Crystal  Case  Theory  Remark  Arrhenius activation energy E_a with the adsorbed state as initial state, T = 250 °C [eV]  log10 of the rate constant from the adsorbed state in s⁻¹ at 250 °C  Base-10 logarithm of the reverse rate coefficient in s⁻¹ at 250 °C  log10 of the forward turnover frequency in s⁻¹ at 250 °C, neglecting the reverse reaction
a-HfO2 with 6.7 F/nm²  reaction Hf(NMe2)4 → Hf(NMe2)3* + NMe2* (Hf(NMe2)4 = tetrakis(dimethylamido)hafnium), 1.19 nm² cell, gas at 10 Pa  transition-state theory on rev-vdW-DF2//r2SCAN+rVV10  this method missed its lab check on sticking probabilities; a lower path may exist; one patch of a glass that a learned potential made; the saddle may be that of another motion; the slab has a lower form  1.13  4.5  1.5  3.9